[r2SCAN meta-GGA] YTaAl (#129): reflectance at a wavelength of 450 nm = 44 %, reflectance at a wavelength of 550 nm = 52 %, reflectance at a wavelength of 633 nm = 52 %, reflectance at a wavelength of 650 nm = 53 %
[r2SCAN meta-GGA] Y2Rh5B4 (Fmmm): reflectance at a wavelength of 450 nm = 43 %, reflectance at a wavelength of 550 nm = 53 %, reflectance at a wavelength of 633 nm = 56 %, reflectance at a wavelength of 650 nm = 57 %
[r2SCAN meta-GGA] Sc2IrGa3 (#69): reflectance at a wavelength of 450 nm = 52 %, reflectance at a wavelength of 550 nm = 55 %, reflectance at a wavelength of 633 nm = 54 %, reflectance at a wavelength of 650 nm = 53 %
[r2SCAN meta-GGA] CaRuCu (Imma): reflectance at a wavelength of 450 nm = 59 %, reflectance at a wavelength of 550 nm = 59 %, reflectance at a wavelength of 633 nm = 60 %, reflectance at a wavelength of 650 nm = 61 %
[r2SCAN meta-GGA] CaNiSi (#12): reflectance at a wavelength of 450 nm = 41 %, reflectance at a wavelength of 550 nm = 48 %, reflectance at a wavelength of 633 nm = 52 %, reflectance at a wavelength of 650 nm = 53 %
[r2SCAN meta-GGA] Y2HfN3 (Immm): reflectance at a wavelength of 450 nm = 14 %, reflectance at a wavelength of 550 nm = 2 %, reflectance at a wavelength of 633 nm = 58 %, reflectance at a wavelength of 650 nm = 67 %
[r2SCAN meta-GGA] CaAg2As2 (#139): reflectance at a wavelength of 450 nm = 43 %, reflectance at a wavelength of 550 nm = 39 %, reflectance at a wavelength of 633 nm = 41 %, reflectance at a wavelength of 650 nm = 40 %
[r2SCAN meta-GGA] Hf6NiSi2 (#189): reflectance at a wavelength of 450 nm = 51 %, reflectance at a wavelength of 550 nm = 50 %, reflectance at a wavelength of 633 nm = 56 %, reflectance at a wavelength of 650 nm = 56 %
[r2SCAN meta-GGA] LaMoPO (#129): reflectance at a wavelength of 450 nm = 37 %, reflectance at a wavelength of 550 nm = 45 %, reflectance at a wavelength of 633 nm = 44 %, reflectance at a wavelength of 650 nm = 43 %
[r2SCAN meta-GGA] Ni2CoSe4 (#74): reflectance at a wavelength of 450 nm = 50 %, reflectance at a wavelength of 550 nm = 53 %, reflectance at a wavelength of 633 nm = 53 %, reflectance at a wavelength of 650 nm = 53 %
[r2SCAN meta-GGA] CaY3S4 (#139): reflectance at a wavelength of 450 nm = 8 %, reflectance at a wavelength of 550 nm = 69 %, reflectance at a wavelength of 633 nm = 83 %, reflectance at a wavelength of 650 nm = 85 %
[r2SCAN meta-GGA] Pd2AuBi2 (#127): reflectance at a wavelength of 450 nm = 60 %, reflectance at a wavelength of 550 nm = 59 %, reflectance at a wavelength of 633 nm = 60 %, reflectance at a wavelength of 650 nm = 60 %
[r2SCAN+rVV10] SbTe3 (#12): reflectance at a wavelength of 450 nm = 91 %, reflectance at a wavelength of 550 nm = 93 %, reflectance at a wavelength of 633 nm = 94 %, reflectance at a wavelength of 650 nm = 94 %
[r2SCAN meta-GGA] PdAu5Bi4 (#79): reflectance at a wavelength of 450 nm = 63 %, reflectance at a wavelength of 550 nm = 71 %, reflectance at a wavelength of 633 nm = 72 %, reflectance at a wavelength of 650 nm = 72 %
[r2SCAN meta-GGA] BaScZn10 (#47): reflectance at a wavelength of 450 nm = 60 %, reflectance at a wavelength of 550 nm = 60 %, reflectance at a wavelength of 633 nm = 60 %, reflectance at a wavelength of 650 nm = 60 %
[r2SCAN meta-GGA] Pd4Pt5Ga4 (#87): reflectance at a wavelength of 450 nm = 52 %, reflectance at a wavelength of 550 nm = 58 %, reflectance at a wavelength of 633 nm = 60 %, reflectance at a wavelength of 650 nm = 61 %